First-principles data

Crystal; Space group; Functional; Result
Eu2Sc2Sn2O; I4/mmm; r2SCAN; "site moments (Eu) 6.74 μB; site moments (Sn) -0.05 μB"
FeZn3; P4/mmm; r2SCAN; site moments (Fe) 2.81 μB
K2USe3; C2/m; r2SCAN+rVV10; site moments (U) 2.06 μB
EuRu2P2; I4/mmm; r2SCAN; site moments (Eu) 6.80 μB
La3BeVS7; P63; r2SCAN; site moments (V) 1.71 μB
Ca2MgCr2O8·2H2O; P-1; r2SCAN+U; site moments (Cr) 0.77 μB
Cs2U2SnTe6; C2/m; r2SCAN+rVV10; site moments (U) 2.24 μB
Ba6Ag2Al; Fmmm; r2SCAN+rVV10; site moments (Al) -0.06 μB
HfFe3B2; P6/mmm; r2SCAN; "site moments (Hf) -0.26 μB; site moments (Fe) 1.66 μB; site moments (B) -0.12 μB"
LiMnNiGe; F-43m; r2SCAN; "site moments (Mn) 3.74 μB; site moments (Ni) 0.28 μB; site moments (Ge) -0.07 μB"
SrCaRh; Cmce; r2SCAN; site moments (Rh) 0.05 μB
La11Zn4In9; Cmmm; r2SCAN; site moments (Zn) 0.05 μB
RbMgNpBr6; P-31c; r2SCAN+U; site moments (Np) 3.78 μB
Mn3NiAs4; P2/m; r2SCAN; site moments (Ni) -0.35 μB
Na3SrEu2Sb3; Amm2; r2SCAN+rVV10; site moments (Eu) 6.94 μB
CaAgRuF6; P42nm; r2SCAN; site moments (Ru) 0.65 μB